Nb2Mo3Ge3 (I4/m, No. 87); r2SCAN meta-GGA; modulus of elasticity in shear 106 GPa; elastic modulus 272 GPa
In7Se2S7 (P-3m1); r²SCAN+rVV10; atomic volume 26 A^3/atom